formula	symmetry	case	theory	calculated band gap [eV]
Hf3Zr2N5	R-3m	-1.5% biaxial strain in the (0001) plane, other dimensions held	GGA-PBE	0.00